Simulation summary

We ran r2SCAN meta-GGA on monoclinic K2C2O4·H2O [C2/c, #15] and found that its mean K Bader volume is 19.1 Å³, its mean H Bader volume is 1.8 Å³, its mean C Bader volume is 4.9 Å³ and its mean O Bader volume is 17.5 Å³. When orthorhombic Sr2Au3Ga2 intermetallic [Cmcm, #63] is calculated with r2SCAN meta-GGA, the real dielectric function ε1(633 nm) is -6.0 and the ε2 at 633 nm is 13. We ran r2SCAN+rVV10 shifted to the HSE06 gap on triclinic CaICl2 [P-1, #2] and found that its calculated absorption threshold measured from the band-gap energy is 0.02 eV, its direct absorption edge (α = 10 μm⁻¹) is 5.29 eV, its absorption coefficient at 589 nm from direct transitions is 1.7 per μm and its ideal PCE at 0.5 μm absorber thickness (direct transitions only) is 17.0 %. When tetragonal CuSbOS [P4/nmm, #129] is calculated with r2SCAN shifted to the HSE06 gap, the calculated absorption threshold measured from the band-gap energy is 0.48 eV, the direct absorption edge (α = 10 μm⁻¹) is 2.11 eV, the absorption coefficient at 589 nm from direct transitions is 9.7 per μm and the ideal PCE at 0.5 μm absorber thickness (direct transitions only) is 18.7 %.